formula & symmetry & case & method & remark & result \\
\hline
monoclinic Fe2Pt2PdMn3 & C2/m & - & PBEsol & - & density of states within about 0.4 eV of the Fermi energy 1.340 states/eV per atom; degree of spin polarisation around E_F -4.66 %; maximum atom-resolved spin moment 3.221 μB \\
AlB2-type TiB2 & - & Br_{B} defect, 1 in 16 & PBEsol & - & density of states within about 0.4 eV of the Fermi energy 0.352 states/eV per atom \\
SrCa2Cu2 & P4/mbm & La substituting for Sr, 1 in 6 & PBEsol & - & density of states within about 0.4 eV of the Fermi energy 0.721 states/eV per atom \\
trigonal NiSiP2 & P3m1 & Ga_{Si} defect, 1 in 9 & r2SCAN & - & density of states within about 0.4 eV of the Fermi energy 0.367 states/eV per atom \\
tetragonal La2Ni2Pd4B & I4/mmm & - & PBEsol & - & density of states within about 0.4 eV of the Fermi energy 0.404 states/eV per atom \\
rhombohedral La8AsSe4S3 & R-3m & v_{La} (q = 0) defect (next to 1 As, 2 S and 3 Se), 32-atom cell & PBEsol & - & density of states within about 0.4 eV of the Fermi energy 0.476 states/eV per atom \\
cubic ZrMn4In & F-43m & - & PBEsol & - & density of states within about 0.4 eV of the Fermi energy 1.269 states/eV per atom; degree of spin polarisation around E_F 28.20 %; maximum atom-resolved spin moment 0.583 μB \\
TaS2 & R-3m & Mg substituting for Ta, 1 in 8 & r2SCAN & doubtful & density of states within about 0.4 eV of the Fermi energy 0.354 states/eV per atom \\
PtPd6Au & P4/mmm & Ir substituting for Pt, 1 in 4 & PBEsol & - & density of states within about 0.4 eV of the Fermi energy 1.522 states/eV per atom \\
Ba2HfFeO6 & Fm-3m & Cl substituting for O, 1 in 18 & HSE06 & - & density of states within about 0.4 eV of the Fermi energy 0.068 states/eV per atom; degree of spin polarisation around E_F 100 %; total spin magnetic moment of the cell 13 μB; maximum atom-resolved spin moment 3.895 μB \\
rhombohedral La2MnIr3 & R-3m & Pt_{Ir} defect, 1 in 12 & r²SCAN+rVV10 & - & density of states within about 0.4 eV of the Fermi energy 0.642 states/eV per atom; degree of spin polarisation around E_F -5.92 %; total spin magnetic moment of the cell 14.01 μB; maximum atom-resolved spin moment 3.709 μB \\
orthorhombic Sr2PtPd3Si4 & C222 & - & vdW-DF-cx & - & density of states within about 0.4 eV of the Fermi energy 0.474 states/eV per atom \\
hexagonal ZrMoN2 & P-6m2 & - & r2SCAN & - & density of states within about 0.4 eV of the Fermi energy 0.386 states/eV per atom \\
tetragonal Ni2AuGa & P4/mmm & - & PBEsol & - & density of states within about 0.4 eV of the Fermi energy 0.680 states/eV per atom \\
monoclinic Cu2HgSnSTe3 & Cm & Cd_{Hg} defect, 1 in 4 & HSE06 & - & density of states within about 0.4 eV of the Fermi energy 0.021 states/eV per atom \\
trigonal Ta2WMoS8 & P3m1 & Mo_{Ta} (q = 0) defect (site 1 of 2), 48-atom cell & rVV10 & - & density of states within about 0.4 eV of the Fermi energy 0.324 states/eV per atom \\
orthorhombic Cu4InSn2Bi & Pmm2 & - & r²SCAN+SOC & - & density of states within about 0.4 eV of the Fermi energy 0.324 states/eV per atom \\
hexagonal AuAl & P63/mcm & - & r²SCAN+SOC & - & density of states within about 0.4 eV of the Fermi energy 0.196 states/eV per atom \\
Al7RhNi6Ag2 & I-42m & - & r2SCAN & - & density of states within about 0.4 eV of the Fermi energy 0.449 states/eV per atom \\
rhombohedral Sc4Au3Ge & R-3m & v_{Au} (q = 0) defect (next to 3 Au, 3 Ge and 8 Sc), 32-atom cell & r2SCAN & doubtful: the average over energy may be far from the value at the Fermi level itself, and can even change the other way & density of states within about 0.4 eV of the Fermi energy 0.685 states/eV per atom \\
hexagonal HfTaNb4N6 & P-6m2 & Bi_{Nb} defect (site 1 of 2), 6.25% Bi & PBEsol & - & density of states within about 0.4 eV of the Fermi energy 0.269 states/eV per atom \\
rhombohedral In3Te4 & R-3m & B_{Te} defect (3-fold site), 1 in 16 & OFR2 & doubtful & density of states within about 0.4 eV of the Fermi energy 0.235 states/eV per atom \\
monoclinic InB4Sb5 & Cm & Li_{i} (q = 0) defect, 30-atom cell & r²SCAN+SOC & - & density of states within about 0.4 eV of the Fermi energy 0.185 states/eV per atom \\
rhombohedral Ti2NbTa2C5 & R-3m & v_{Ta} (q = 0) defect, 40-atom cell & mBEEF & - & density of states within about 0.4 eV of the Fermi energy 0.255 states/eV per atom \\